Within r²SCAN, VZr on amorphous HfO2 (remark: a learned potential made the glass) is found to have a Φ_m,vac (separated metal slab) of 3.539 eV and an unrelaxed W_sep of 3.737 J m⁻².
a crystalline Ta3WN4 electrode on a-HfO2, with 7 interfacial O atoms per nm² was studied in r²SCAN (remark: a learned potential made the glass), where its Φ_m,vac (separated metal slab) equals 6.769 eV.
a crystalline NiW electrode on a-HfO2, with 4.5 interfacial O atoms per nm² was studied in r²SCAN (remark: a learned potential made the glass), where its Φ_m,vac (separated metal slab) equals 5.261 eV and its unrelaxed W_sep equals 2.909 J m⁻².
crystalline WC on amorphous Al2O3 with 4.5 O/nm² between them was studied in r²SCAN (remark: a learned potential made the glass), where its Φ_m,vac (separated metal slab) equals 6.078 eV.